Computed values

CrNi4 in I4/m, tetragonal
functional: HSE12s
electronic density of states near the Fermi level (within about 0.4 eV): 0.592 states/eV per atom

MgLa2YN in P4/mmm, tetragonal, keeping the MgLa2InN lattice
functional: PBEsol+SOC
electronic density of states near the Fermi level (within about 0.2 eV): 1.092 states/eV per atom

ZrInAl2 in I-4m2, tetragonal
functional: r²SCAN
300 K lattice-scattering resistivity in the basal plane: 10.91 μΩ·cm
e-ph resistivity at 300 K (I ∥ c): 11.74 μΩ·cm
electron-phonon coupling parameter: 0.211
electronic mean free path ℓ at 300 K: 15.99 nm

Mn4STe3 in R3m, rhombohedral
functional: HSE06
remark: not the ground state
calculated VBM–CBM gap: 1.17 eV

LiAuP2 in C2/m
functional: HSE06
lattice parameter a: 9.234 Å
lattice parameter b: 3.248 Å
c: 5.737 Å
D_calc: 5.728 g/cm3
mean nearest-neighbour distance: 2.353 Å
β angle of the conventional unit cell: 116.4 deg

LiRh2Mg in Fm-3m, cubic
functional: GAM
remark: without LO-TO splitting
highest-frequency Γ mode without LO–TO splitting: 419 cm-1

Cd3Zn3SeTe5 in P3m1, +2% uniaxial strain along [0001]
functional: PET-MAD-S 1.6+D3(BJ) (machine-learned potential)
volume per atom: 30.4 Å³/atom

Ti2SiC in P4/mmm, +0.5% uniaxial strain along [100]
functional: GGA-PBEsol
lowest zone-center optical phonon frequency (negative if imaginary): 47.75 cm-1

SnGe in Imm2, orthorhombic
functional: GFN1-xTB (tight binding)
volume per atom: 28.3 Å³/atom

MoGaOCl4 in C2, monoclinic
functional: rVV10
volume per atom: 22.9 Å³/atom

SbAlB2P4 in Pm, monoclinic
functional: r²SCAN
mean distance d_avg of the 4 nearest atoms from the Sb site: 2.541 Å

LiTaSe3 in R3c, rhombohedral
functional: HSE06
heat of formation: -0.88 eV per atom

Ti4S3O3 in C2, monoclinic
functional: PBEsol+SOC
electronic density of states near the Fermi level (within about 0.2 eV): 0.635 states/eV per atom
maximum spin magnetic moment on a single atom: 0.236 μB
magnitude of the largest atomic orbital magnetic moment: 0.003 μB

aluminium arsenate (AlAsO4) in P3_121, trigonal
functional: GGA-PBEsol
lowest zone-center optical phonon frequency (negative if imaginary): 45.91 cm-1

GeSi3 in Cc, monoclinic, uniaxially strained by +3% along [100]
functional: Tersoff (force field)
volume per atom: 19.2 Å³/atom

AlB2-type hafnium diboride
functional: BEEF-vdW
electronic density of states near the Fermi level (within about 0.4 eV): 0.098 states/eV per atom

TaVCu6Zn4 in I4/mmm, at 10 GPa
functional: GGA-PBEsol
electronic density of states near the Fermi level (within about 0.4 eV): 0.465 states/eV per atom

Na2MoBr6 in R-3, rhombohedral, -4.5% uniaxial deformation along [11-20], cell otherwise fixed
functional: PBEsol+SOC
electronic density of states near the Fermi level (within about 0.2 eV): 0.570 states/eV per atom
maximum spin magnetic moment on a single atom: 1.682 μB
magnitude of the largest atomic orbital magnetic moment: 0.147 μB

Ti3V in Cmcm
functional: PET-OMAD-S (machine-learned potential)
heat of formation: 0.06 eV per atom

ScGeSbSe4 in R3m, rhombohedral
functional: HSEsol
calculated VBM–CBM gap: 0.43 eV

CdHg3STe3 in R3m, rhombohedral
functional: LDA
lowest zone-center optical phonon frequency (negative if imaginary): 16.84 cm-1

GaSc4N5 in I-4, tetragonal
functional: GGA-PBEsol
volume per atom: 13.6 Å³/atom

Al2Si2S5O in Cm
functional: vdW-DF3-opt1
ΔE_mix vs. P-31m AlSiO3 and P-31m AlSiS3: 63.20 meV/atom

MnCu8 in I4/mmm
functional: GGA-PBEsol
remark: not the ground state
elastic stiffness constant C13: 141.4 GPa
elastic stiffness constant C33: 188.6 GPa
elastic stiffness constant C44: 89.49 GPa
maximum spin magnetic moment on a single atom: 3.551 μB
VRH Poisson's ratio: 0.345
polycrystalline P-wave velocity: 5.069 km s⁻¹

Mg2Y2LuIn in P-3m1, trigonal
functional: r²SCAN
heat of formation: -0.31 eV per atom

GaAlNAs in P3m1, trigonal
functional: TM
volume per atom: 16.4 Å³/atom

K3H2Cl in P-3m1, trigonal
functional: SevenNet-0 (machine-learned potential)
volume per atom: 26.6 Å³/atom

YNiAg in Cmcm, orthorhombic
functional: r²SCAN
electronic density of states near the Fermi level (within about 0.2 eV): 0.556 states/eV per atom
direction-averaged ωp: 3.767 eV
mean ρ0 × λ over crystal directions: 15.82 10⁻¹⁶ Ω m²

Ag2Al2Se2TeS in P1, triclinic, external pressure of 2 GPa
functional: GGA-PBEsol
calculated VBM–CBM gap: 1.33 eV

PbSi5C6 in Pmm2, orthorhombic
functional: GGA-PBEsol
remark: doubtful
electron effective mass m*: 0.29 mₑ

La2YGe in P4/mmm, tetragonal
functional: WC
calculated VBM–CBM gap: 0.00 eV

dipotassium sulfide (K2S) in Fm-3m, cubic
functional: PET-OMAD-S (machine-learned potential)
remark: without LO-TO splitting
highest-frequency Γ mode without LO–TO splitting: 163 cm-1